Simulation summary

When GeZr$_2$TiO$_8$ (space group C222) (at the lattice parameters of HfZr$_2$TiO$_8$) is calculated with r²SCAN, the calculated band gap is 3.13 eV.